Calculated properties

Ga8Te3SeS4, two-dimensional crystal by GGA-PBE => hole mass (harmonic mean over directions) 0.197 m_e
ordered Si0.75Ge2.25N4 [P1] by DFT-LDA (remark: doubtful) => hole mass (harmonic mean over directions) 1.468 m_e
ordered BeBr1.5Cl0.5 [Cm] by r2SCAN+D3(BJ) => hole mass (harmonic mean over directions) 3.251 m_e, energy of mixing from BeCl2 and BeBr2 in the Ibam structure 2.472 meV/atom
Ga4TeSeS2 [Cm], sheet, 1 layer by MS2 => hole mass (harmonic mean over directions) 0.209 m_e